Calculated properties

With PBE, we obtain for AuYO2 [P63/mmc] (+3% (0001) biaxial strain) a static dielectric constant of 13.8.
With HSE06, we obtain for a 2D sheet of BiI3 a calculated lowest direct bandgap of 3.463 eV.